{"formula": "In₇PAsSb₅", "sg": "P1", "case": "neutral In vacancy (V_In) (site 2 of 7), 28-atom cell, from the pure elements", "xc": "AM05", "remark": "doubtful: it includes the strain energy of another functional's geometry", "formation energy E_f [eV]": 2.4}
{"formula": "ZrTi₅N₆", "sg": "P4/mmm", "case": "neutral N self-interstitial (Nᵢ), 48-atom cell, from the pure elements", "xc": "r²SCAN", "formation energy E_f [eV]": 3.2}